Ti4Mn3Fe3Ni2 intermetallic [P-6m2] by r²SCAN -> highest magnetic moment on any atom 3.03 μB, μ_0M_s 0.88 T, abs(P(E_F)) 38 %
As15Ba7GeKNi9Ru3Zn4 [Pmm2] by r²SCAN -> highest magnetic moment on any atom 0.33 μB, μ_0M_s 0.01 T, abs(P(E_F)) 3 %, energy by which FM order is favored over the best competing order 7 meV per magnetic atom
potassium strontium nitride KSr3N8 [P4/nmm] by r2SCAN+rVV10 -> highest magnetic moment on any atom 0.26 μB, μ_0M_s 0.00 T, abs(P(E_F)) 0.00 %
lithium copper oxide LiCu3O4 [P2/m] by r²SCAN (remark: the magnetic order is undecided) -> highest magnetic moment on any atom 0.39 μB, μ_0M_s 0.00 T, abs(P(E_F)) 0.00 %, energy by which FM order is favored over the best competing order -6 meV per magnetic atom
beryllium hafnium nitride Be8Hf9N18 [Cm] by r²SCAN (remark: the magnetic order is undecided) -> highest magnetic moment on any atom 0.20 μB, μ_0M_s 0.00 T, abs(P(E_F)) 0.00 %
Al31FMnO47 [P1] by r²SCAN (remark: the magnetic order is undecided) -> highest magnetic moment on any atom 4.04 μB, μ_0M_s 0.09 T, energy by which FM order is favored over the best competing order 0.0 meV per magnetic atom
Rh4In3Bi intermetallic [Im-3m] by r2SCAN+rVV10 -> highest magnetic moment on any atom 0.25 μB, μ_0M_s 0.09 T, abs(P(E_F)) 18 %, energy by which FM order is favored over the best competing order 5 meV per magnetic atom
lanthanum hafnium antimonide LaHfSb [I4/mmm] by r²SCAN -> highest magnetic moment on any atom 0.20 μB, μ_0M_s 0.00 T, abs(P(E_F)) 0.00 %, energy by which FM order is favored over the best competing order -4 meV per magnetic atom
lithium nickel molybdenum oxide LiNi7Mo8O32 [Pm] by r²SCAN -> highest magnetic moment on any atom 1.64 μB, μ_0M_s 0.00 T, energy by which FM order is favored over the best competing order -4 meV per magnetic atom
chromium titanium oxide CrTi23O48 [Cm] by r2SCAN+U (remark: the magnetic order is undecided) -> highest magnetic moment on any atom 1.69 μB, μ_0M_s 0.03 T, energy by which FM order is favored over the best competing order 0.0 meV per magnetic atom
FeIr2Zn2 intermetallic [I4/mmm] by r²SCAN -> highest magnetic moment on any atom 3.40 μB, μ_0M_s 0.00 T, abs(P(E_F)) 0.00 %, energy by which FM order is favored over the best competing order -17 meV per magnetic atom
nickel iridium telluride Ni45IrTe32 [Pm] by r²SCAN (remark: the magnetic order is undecided) -> highest magnetic moment on any atom 0.52 μB, μ_0M_s 0.06 T, abs(P(E_F)) 5 %, energy by which FM order is favored over the best competing order 0.0 meV per magnetic atom